Formula  Space group  System  Theory  Ionization energy [eV]
ordered Hg$_{0.5}$Cd$_{0.5}$Te  R3m  (11$\bar{2}$0) facet  r²SCAN+rVV10  5.26
Fe$_2$SiO$_4$  R3m  (11$\bar{2}$0) facet  DFT-r2SCAN  4.68
BaLa2ZnS5  I4/mcm  (102) surface  DFT-r2SCAN  5.12
Ba$_3$Nb$_2$O$_8$  R$\bar{3}$  (01$\bar{1}$5) facet  DFT-r2SCAN  6.43